{"formula": "delta′-Al3Li", "xc": "r2SCAN", "remark": "not checked against measurements", "areal ballistic conductance for transport normal to the (001) plane [×10¹⁵ S/m²]": 0.916, "areal ballistic conductance for transport normal to the (110) plane [×10¹⁵ S/m²]": 0.924, "areal ballistic conductance for transport normal to the (111) plane [×10¹⁵ S/m²]": 0.900, "mean ballistic G/A, averaged over all planes [×10¹⁵ S/m²]": 0.918}
{"formula": "amorphous In-Ga mixed oxide with a molar In-to-Ga ratio of 1:1", "case": "O atom (bonded to 1 In and 2 Ga; 2.96 Å from the defect) at interstitial H (charge -1; as H on metal; nearest metals Ga at 1.7 Å, In at 2.0 Å, Ga at 2.7 Å, In at 3.3 Å and In at 3.3 Å)", "xc": "r2SCAN", "remark": "not checked against measurements; a learned potential made the glass; usually not the lowest form at this charge; without the cell's charged background, about 0.2 eV higher per unit of positive charge; with the core hole its sign may differ", "initial-state oxygen 1s core-electron binding energy minus its mean value in the film without defects [eV]": -0.08, "defect-induced initial-state shift in the O 1s binding energy of the same atom [eV]": -0.04}
{"formula": "clean p(2×2) Ge(100) with tilted (buckled) surface dimers and adsorbed SiCl2", "case": "non-dissociative adsorption, θ = 0.78 nm⁻²", "xc": "r2SCAN+rVV10", "remark": "this method missed its lab check", "adsorption energy (negative if bound) [eV]": -2.26}
{"formula": "monoclinic HfO2", "sg": "P21/c", "case": "Te on O's site, on the O site with 3 Hf neighbours at a mean 2.08 Å, net spin 0 μB at charge +2 and 1 μB at charge +1", "xc": "HSE06", "remark": "it has rearranged away from the named sites; one charge is never the lowest (negative U); from an extrapolated curve; such barriers missed their lab check, and real ones can be far lower", "classical barrier for electron capture at charge state +2 (configuration-coordinate diagram) [eV]": 0.13}
{"formula": "carbon", "sg": "Fd-3m, cubic", "case": "ordered alloy with N on 1 of 16 C sites, electrically neutral R3m cell of C15N, shear loading along [11-2] on (111), fully relaxed apart from the imposed shear", "xc": "PBEsol", "remark": "not checked against measurements; may be of another magnetic state; the cell distorts with no load, and only one orientation of that was followed; earlier instabilities weren't tested; the crystal gives way abruptly", "ideal shear strength τ_max (first peak of true stress vs. strain) [GPa]": 28.1, "engineering shear strain at peak shear stress [%]": 8.3}
{"formula": "hydroxylated α-Al2O3(0001), with 15.3 bridging OH per nm²", "case": "intact adsorbed SiF4, coverage 0.73 per nm²", "xc": "r2SCAN on r2SCAN+rVV10 geometries", "remark": "a bond of the surface opens", "ΔVL on adsorption with respect to the adsorbate-free substrate [eV]": 1.11}
{"formula": "clean Cu(111) surface", "case": "reaction Hf(NEtMe)4 → C12H31HfN4* + H* (by C-H scission; Hf(NEtMe)4 = tetrakis(ethylmethylamido)hafnium) at a full inhibitor layer of 3-hexyne (bound by hexyne → C6H9* + ½ H2; 2.7 per nm²), 1.48 nm² periodic slab model", "xc": "r2SCAN+rVV10", "remark": "not checked against measurements; an unconfirmed saddle; the inhibitors move aside, over an unknown barrier", "transition-state energy relative to the separated reactants [eV]": 0.77, "surface reaction barrier starting from the adsorbed state [eV]": 1.58, "ΔE_TS, inhibited minus uninhibited surface, each at its best site [eV]": 2.10}
{"formula": "Pd_Mo defect 3.1 Å beneath the Si-terminated surface of tetragonal MoSi2(112)", "xc": "RPBE on rescaled rev-vdW-DF2 geometries", "remark": "the same calculation in rev-vdW-DF2 missed its lab check on pure metals", "Pd_Mo defect formation energy with chemical potentials from solid Pd and solid Mo [eV]": 1.19, "energy change on moving the impurity to this site from an equivalent site 5.0 Å below the surface [eV]": -0.50}